r2SCAN run on orthorhombic AlSc6Si2 in Immm, no. 71 finished: mean Bader charge on scandium atoms = 1.12 e, mean Bader charge on aluminum atoms = -2.37 e, mean Bader charge on silicon atoms = -2.16 e
r²SCAN+rVV10 run on trigonal RuCuCs2Cl6 in P-3m1, no. 164 finished: mean Bader charge on cesium atoms = 0.88 e, mean Bader charge on copper atoms = 0.78 e, mean Bader charge on ruthenium atoms = 1.13 e, mean Bader charge on chlorine atoms = -0.61 e
r2SCAN run on La2Ag3In in Fmmm finished: mean Bader charge on lanthanum atoms = 1.39 e, mean Bader charge on silver atoms = -0.75 e, mean Bader charge on indium atoms = -0.54 e
r²SCAN+rVV10 run on monoclinic C10H12Cl2N2Si in C2/c, no. 15 finished: mean Bader charge on nitrogen atoms = -1.51 e, mean Bader charge on hydrogen atoms = -0.02 e, mean Bader charge on silicon atoms = 2.94 e, mean Bader charge on carbon atoms = 0.19 e, mean Bader charge on chlorine atoms = -0.78 e
r2SCAN run on TlNiMnSe3 in P21/m finished: mean Bader charge on thallium atoms = 0.58 e, mean Bader charge on nickel atoms = 0.43 e, mean Bader charge on manganese atoms = 1.18 e, mean Bader charge on selenium atoms = -0.73 e
r2SCAN run on Sr2Au3Ga4Sb in P-4m2 finished: mean Bader charge on strontium atoms = 1.43 e, mean Bader charge on gold atoms = -1.16 e, mean Bader charge on gallium atoms = 0.24 e, mean Bader charge on antimony atoms = -0.33 e
r2SCAN run on cubic GaTl2KF6 in Fm-3m, no. 225 finished: mean Bader charge on potassium atoms = 0.88 e, mean Bader charge on thallium atoms = 0.89 e, mean Bader charge on gallium atoms = 2.19 e, mean Bader charge on fluorine atoms = -0.81 e
r²SCAN+rVV10 run on tetragonal C10H6Br4Cl2CoN2 in P-4b2, no. 117 finished: mean Bader charge on cobalt atoms = 1.27 e, mean Bader charge on carbon atoms = 0.20 e, mean Bader charge on nitrogen atoms = -1.31 e, mean Bader charge on hydrogen atoms = 0.14 e, mean Bader charge on bromine atoms = -0.04 e, mean Bader charge on chlorine atoms = -0.68 e
r2SCAN run on hexagonal Al9Mn2Ba in P6/mmm, no. 191 finished: mean Bader charge on barium atoms = 1.18 e, mean Bader charge on manganese atoms = -4.34 e, mean Bader charge on aluminum atoms = 0.83 e
r2SCAN run on orthorhombic ZnNi3Ca4 in Pmm2, no. 25 finished: mean Bader charge on calcium atoms = 1.29 e, mean Bader charge on nickel atoms = -1.35 e, mean Bader charge on zinc atoms = -1.08 e
r²SCAN+rVV10 run on orthorhombic AlGaInSb3 in Imm2, no. 44 finished: mean Bader charge on indium atoms = 0.51 e, mean Bader charge on gallium atoms = 0.39 e, mean Bader charge on aluminum atoms = 1.79 e, mean Bader charge on antimony atoms = -0.90 e
r2SCAN run on monoclinic Co2Zr3Ge4 in C2/m, no. 12 finished: mean Bader charge on zirconium atoms = 1.51 e, mean Bader charge on cobalt atoms = -0.43 e, mean Bader charge on germanium atoms = -0.92 e